| formula | system | method | remark | result |
|---|---|---|---|---|
| cluster of 2 Au atoms on freestanding single-layer MoS₂ with one S vacancy per 16 top-layer S sites | lowest form found, unreacted with the surface | HSE06+D3(BJ)//r2SCAN+rVV10 | the same calculation in r2SCAN+rVV10 missed its lab check; each separated part has a vacancy of its own | cluster binding energy per atom vs. separated adatoms on the surface (positive = bound) -0.67 eV; E_(N−1) + E1 − EN (adsorbed clusters and isolated adatom) -1.33 eV |
| W_3 on α-cristobalite SiO₂(101) with 4.9 Cl/nm² | lowest form found, unreacted with the surface | PBEsol | the same calculation in r2SCAN+rVV10 missed its lab check; rests on an intact structure that is metastable against reacting with the surface | cluster binding energy per atom vs. separated adatoms on the surface (positive = bound) 3.79 eV; E/atom above the bulk metal 5.16 eV; average energy per atom needed to remove all atoms of the cluster from the surface to vacuum as free atoms 3.99 eV |
| a 6-atom Ir cluster on bare MgO(100) | lowest form found, unreacted with the surface | PBEsol | the same calculation in r2SCAN+rVV10 missed its lab check | cluster binding energy per atom vs. separated adatoms on the surface (positive = bound) 3.17 eV; E/atom above the bulk metal 2.80 eV; average energy per atom needed to remove all atoms of the cluster from the surface to vacuum as free atoms 5.58 eV; fragmentation energy into adsorbed clusters of 4 and 2 atoms 5.55 eV; fragmentation energy into adsorbed clusters of 3 and 3 atoms 5.82 eV |
| 2-atom Ni cluster on the Ti(0001) surface | lowest form found, unreacted with the surface | PBEsol | the same calculation in r2SCAN+rVV10 missed its lab check; the program warned about an electronic state; the slab's magnetism may be an artefact | cluster binding energy per atom vs. separated adatoms on the surface (positive = bound) 0.05 eV; E_(N−1) + E1 − EN (adsorbed clusters and isolated adatom) 0.11 eV; E/atom above the bulk metal -0.20 eV; average energy per atom needed to remove all atoms of the cluster from the surface to vacuum as free atoms 5.66 eV |
| a 5-atom Au cluster on Si(111), with one CH3 on each top Si atom | lowest form found, unreacted with the surface | rev-vdW-DF2 | the same calculation in r2SCAN+rVV10 missed its lab check; may include a change of the surface itself; a larger cell may hold a lower, longer shape | cluster binding energy per atom vs. separated adatoms on the surface (positive = bound) 1.46 eV; E_(N−1) + E1 − EN (adsorbed clusters and isolated adatom) 1.83 eV |
| 3-atom Mn cluster on the Ru(0001) surface | lowest form found, unreacted with the surface | r2SCAN+rVV10 | this method missed its lab check | cluster binding energy per atom vs. separated adatoms on the surface (positive = bound) 0.07 eV; E_(N−1) + E1 − EN (adsorbed clusters and isolated adatom) 0.20 eV; average energy per atom needed to remove all atoms of the cluster from the surface to vacuum as free atoms 3.71 eV |
| supported Ag_4 cluster on bare θ-TaN(0001), Ta-terminated | lowest form found, unreacted with the surface | RPBE | the same calculation in r2SCAN+rVV10 missed its lab check | cluster binding energy per atom vs. separated adatoms on the surface (positive = bound) -0.05 eV; E_(N−1) + E1 − EN (adsorbed clusters and isolated adatom) -0.08 eV; E/atom above the bulk metal -0.52 eV; average energy per atom needed to remove all atoms of the cluster from the surface to vacuum as free atoms 2.54 eV; fragmentation energy into adsorbed clusters of 2 and 2 atoms -0.07 eV |
| 6-atom Pt cluster on the Al(111) surface | lowest form found, unreacted with the surface | RPBE | the same calculation in r2SCAN+rVV10 missed its lab check; a larger cell may hold a lower, longer shape; rests on an intact structure that is metastable against reacting with the surface; a cluster reacted with the surface in this method | cluster binding energy per atom vs. separated adatoms on the surface (positive = bound) -0.04 eV; E_(N−1) + E1 − EN (adsorbed clusters and isolated adatom) -0.24 eV; E/atom above the bulk metal -0.77 eV; average energy per atom needed to remove all atoms of the cluster from the surface to vacuum as free atoms 5.60 eV; fragmentation energy into adsorbed clusters of 3 and 3 atoms -0.67 eV |
| Co_4 cluster on the clean TiN(100) surface | lowest form found, unreacted with the surface | r2SCAN+rVV10 | this method missed its lab check | cluster binding energy per atom vs. separated adatoms on the surface (positive = bound) 0.96 eV; E_(N−1) + E1 − EN (adsorbed clusters and isolated adatom) 1.52 eV; average energy per atom needed to remove all atoms of the cluster from the surface to vacuum as free atoms 3.28 eV; fragmentation energy into adsorbed clusters of 2 and 2 atoms 1.59 eV |
| a 5-atom Ir cluster on bare α-Al2O3(0001) | lowest form found, unreacted with the surface | PBEsol | the same calculation in r2SCAN+rVV10 missed its lab check | cluster binding energy per atom vs. separated adatoms on the surface (positive = bound) 2.92 eV; E_(N−1) + E1 − EN (adsorbed clusters and isolated adatom) 3.49 eV; E/atom above the bulk metal 2.94 eV; average energy per atom needed to remove all atoms of the cluster from the surface to vacuum as free atoms 5.44 eV; fragmentation energy into adsorbed clusters of 3 and 2 atoms 4.09 eV |
| a 6-atom Al cluster on bare GaAs(110) | lowest form found, unreacted with the surface | PBEsol | the same calculation in r2SCAN+rVV10 missed its lab check; the flat form isn't level | cluster binding energy per atom vs. separated adatoms on the surface (positive = bound) 0.62 eV; E_(N−1) + E1 − EN (adsorbed clusters and isolated adatom) 0.95 eV; E/atom above the bulk metal 0.67 eV; average energy per atom needed to remove all atoms of the cluster from the surface to vacuum as free atoms 3.14 eV; fragmentation energy into adsorbed clusters of 4 and 2 atoms 1.11 eV; fragmentation energy into adsorbed clusters of 3 and 3 atoms 1.50 eV |
| Pt_6/h-BN monolayer | lowest form found, unreacted with the surface | HSE06+D3(BJ)//r2SCAN+rVV10 | the same calculation in r2SCAN+rVV10 missed its lab check | cluster binding energy per atom vs. separated adatoms on the surface (positive = bound) 1.78 eV; average energy per atom needed to remove all atoms of the cluster from the surface to vacuum as free atoms 3.27 eV; fragmentation energy into adsorbed clusters of 4 and 2 atoms 3.36 eV |
| a 3-atom Sb cluster on Ta(110) | lowest form found, unreacted with the surface | RPBE | the same calculation in r2SCAN+rVV10 missed its lab check | cluster binding energy per atom vs. separated adatoms on the surface (positive = bound) -0.03 eV; E_(N−1) + E1 − EN (adsorbed clusters and isolated adatom) -0.04 eV; average energy per atom needed to remove all atoms of the cluster from the surface to vacuum as free atoms 3.97 eV |
| Mo_2 cluster on the clean ZrN(100) surface | lowest form found, unreacted with the surface | r2SCAN+rVV10 | this method missed its lab check | cluster binding energy per atom vs. separated adatoms on the surface (positive = bound) 0.80 eV; E_(N−1) + E1 − EN (adsorbed clusters and isolated adatom) 1.59 eV; E/atom above the bulk metal 2.50 eV; average energy per atom needed to remove all atoms of the cluster from the surface to vacuum as free atoms 3.49 eV |
| Sn_4 cluster on 1L-WSe₂ | lowest form found, unreacted with the surface | r2SCAN+rVV10 | this method missed its lab check; the flat form isn't level | cluster binding energy per atom vs. separated adatoms on the surface (positive = bound) 1.51 eV; E_(N−1) + E1 − EN (adsorbed clusters and isolated adatom) 2.49 eV; average energy per atom needed to remove all atoms of the cluster from the surface to vacuum as free atoms 2.49 eV; fragmentation energy into adsorbed clusters of 2 and 2 atoms 2.76 eV |
| Sb_4 cluster on uncovered β-Mo₂N(001) | lowest form found, unreacted with the surface | PBEsol | the same calculation in r2SCAN+rVV10 missed its lab check | cluster binding energy per atom vs. separated adatoms on the surface (positive = bound) -0.53 eV; E_(N−1) + E1 − EN (adsorbed clusters and isolated adatom) -0.29 eV; average energy per atom needed to remove all atoms of the cluster from the surface to vacuum as free atoms 4.39 eV; fragmentation energy into adsorbed clusters of 2 and 2 atoms 1.30 eV |